Computed values

InP in F-43m, lattice In atom given an initial recoil energy, 144-atom simulation box at 0 K, 4 bonded P neighbours, impulse along [0.34 0.92 -1] at 49° to the direction towards one of them, In atom 4.0 Å forward along the recoil axis and 1.0 Å off it
functional: r²SCAN molecular dynamics
highest kinetic energy reached by any atom except the primary knock-on atom after a recoil of 6.91 eV: 0.8 eV
highest kinetic energy reached by any atom except the primary knock-on atom after a recoil of 8.29 eV: 1.2 eV
highest kinetic energy reached by any atom except the primary knock-on atom after a recoil of 9.95 eV: 1.4 eV
highest kinetic energy reached by any atom except the primary knock-on atom after a recoil of 11.9 eV: 1.7 eV
highest kinetic energy reached by any atom except the primary knock-on atom after a recoil of 13.1 eV: 1.9 eV
highest kinetic energy reached by any atom except the primary knock-on atom after a recoil of 14.3 eV: 2.2 eV

HfO2, lattice O atom given an initial recoil energy, monoclinic P2_1/c baddeleyite structure with a < b < c and β = 99°, CN = 3 (Hf), 192-atom cell, 0 K, knock-on direction [0.28 -0.91 -1], 45° off aiming at a bonded neighbour, line of flight 0.3 Å from the O atom 2.5 Å in front
functional: r²SCAN molecular dynamics
highest kinetic energy reached by any atom except the primary knock-on atom after a recoil of 42.8 eV: 20.9 eV